Pd8Ge3Si (space group Pmm2), at 8 GPa; LAK; density of electronic states g(E) within roughly 0.4 eV on either side of the Fermi level: 0.386 states/eV per atom
Co9NbTa2 (space group No. 123); DFT-r2SCAN; density of electronic states g(E) within roughly 0.4 eV on either side of the Fermi level: 0.975 states/eV per atom
TiWSi2 (space group No. 6), ε = +1.6% along [100], all other strain components zero; DFT-PBEsol; density of electronic states g(E) within roughly 0.4 eV on either side of the Fermi level: 0.571 states/eV per atom; strain energy: 4.505 meV atom⁻¹; σ (uniaxial, tension positive): 6.381 GPa
ordered W0.5Mo0.5Te2 (space group No. 31), (001) biaxial strain, ε = +1%; optB88-vdW (remark: doubtful: the cells may differ in a second way, such as a distortion that only some of them made, so their differences needn't come from the stated change); density of electronic states g(E) within roughly 0.4 eV on either side of the Fermi level: 0.339 states/eV per atom
SiC (space group No. 9); DFT (LDA); density of electronic states g(E) within roughly 0.4 eV on either side of the Fermi level: 0.037 states/eV per atom
Nb2TiHf3N6 (space group No. 164); WC; density of electronic states g(E) within roughly 0.4 eV on either side of the Fermi level: 0.367 states/eV per atom
Re2W2S3Se5 (space group No. 156); PBE+D3(BJ); density of electronic states g(E) within roughly 0.4 eV on either side of the Fermi level: 0.446 states/eV per atom
La2Ni7 (space group R-3m); DFT-PBE; density of electronic states g(E) within roughly 0.4 eV on either side of the Fermi level: 0.939 states/eV per atom